{"compound": "ZnInAlTe4", "space_group": "I-4", "method": "mTASK", "calculated smallest direct gap [eV]": 2.179}
{"compound": "ThOsH6", "space_group": "R-3m", "system": "under biaxial strain of +3% in the (10-10) plane, other dimensions fixed", "method": "HSE12", "calculated smallest direct gap [eV]": 4.027}
{"compound": "Cu3PS4", "space_group": "Pmn21", "system": "under biaxial strain of -1.5% in the (010) plane, other dimensions fixed", "method": "DFT-HSE06", "calculated smallest direct gap [eV]": 2.511}
{"compound": "SiGe", "space_group": "Amm2", "method": "rev-vdW-DF2", "calculated smallest direct gap [eV]": 0.593}